DFT (LDA) run on Al2Ir3Ta (P4/mmm) finished: enthalpy of formation = -0.94 eV per atom